Relaxed structures from a DFT study of the aqueous equilibrium [Pt(C2H8N2)(H2O)2]²⁺ ⇌ [Pt(C2H8N2)(OH)(H2O)]⁺ + H⁺; ligand, in any protonation state: ethylenediamine

They can include metastable forms and fragments. Learned potentials proposed many of the starting structures.

A dissolved species (2 C, 11 H, 2 N, 2 O and 1 Pt atoms, charge +1, singlet), relaxed in B3LYP-D4 in a continuum of water:
18
pbc="F F F"
Pt -1.076 -0.152 -0.096
N 0.353 1.357 -0.089
C 1.711 0.741 -0.12
C 1.681 -0.494 0.76
N 0.52 -1.332 0.334
H 0.245 1.914 0.766
H 0.248 2.014 -0.869
H 1.93 0.466 -1.161
H 2.472 1.456 0.224
H 2.614 -1.07 0.68
H 1.523 -0.218 1.812
H 0.299 -2.026 1.056
H 0.768 -1.866 -0.508
O -2.702 1.107 -0.527
O -2.464 -1.613 -0.049
H -2.575 1.628 -1.34
H -3.498 0.566 -0.685
H -2.049 -2.476 -0.189

A dissolved species (2 C, 11 H, 2 N, 2 O and 1 Pt atoms, charge +1, singlet), relaxed in B3LYP-D4 in a continuum of water:
18
pbc="F F F"
Pt 0.504 -0.943 0.191
N 0.414 0.358 -1.365
C -0.785 1.24 -1.23
C -0.927 1.61 0.234
N -0.891 0.349 1.029
H 1.267 0.93 -1.368
H 0.396 -0.131 -2.266
H -0.673 2.131 -1.863
H -1.658 0.667 -1.572
H -0.081 2.233 0.557
H -1.861 2.16 0.417
H -1.814 -0.1 1.008
H -0.703 0.56 2.014
O 1.811 -2.22 -0.66
O 0.547 -2.287 1.805
H 2.431 -1.731 -1.221
H 1.236 -2.958 1.64
H 0.786 -1.869 2.651

A dissolved species with 12 outer waters (2 C, 35 H, 2 N, 14 O and 1 Pt atoms, charge +1, singlet), relaxed in B3LYP-D4 in a continuum of water:
54
pbc="F F F"
Pt -0.196 -0.611 0.321
N 1.025 1.039 0.479
C 2.364 0.703 -0.076
C 2.71 -0.709 0.359
N 1.559 -1.591 0.011
H 1.119 1.291 1.474
H 0.643 1.865 -0.005
H 2.303 0.763 -1.173
H 3.119 1.423 0.272
H 3.627 -1.07 -0.128
H 2.849 -0.75 1.448
H 1.597 -2.461 0.554
H 1.604 -1.876 -0.981
O -1.945 0.49 0.654
O -1.317 -2.324 0.158
H -2.168 1.03 -0.18
H -2.709 -0.13 0.827
H -1.43 -2.461 -0.805
O 1.757 4.579 2.698
H 2.436 4.697 2.017
H 0.897 4.694 2.228
O 0.241 -4.278 0.954
H -0.425 -3.571 0.678
H -0.254 -4.925 1.477
O 1.511 -5.167 -1.267
H 1.015 -4.909 -0.445
H 1.003 -5.895 -1.654
O -3.619 -1.531 1.113
H -4.323 -1.653 0.458
H -2.808 -1.99 0.729
O -1.348 -2.422 -2.704
H -0.376 -2.602 -2.78
H -1.783 -3.111 -3.228
O 1.261 1.954 3.293
H 1.556 2.89 3.166
H 1.664 1.65 4.12
O -0.717 4.561 1.481
H -1.091 3.766 1.954
H -1.37 5.271 1.581
O -1.442 2.293 2.738
H -0.529 2.073 3.032
H -1.644 1.638 2.033
O -1.906 0.136 -3.533
H -1.687 -0.786 -3.248
H -1.174 0.401 -4.11
O -2.353 1.898 -1.48
H -2.158 1.285 -2.232
H -1.568 2.491 -1.405
O -0.134 3.414 -0.917
H -0.353 3.946 -0.111
H 0.311 4.022 -1.526
O 1.328 -2.848 -2.645
H 1.442 -3.746 -2.232
H 1.882 -2.844 -3.44
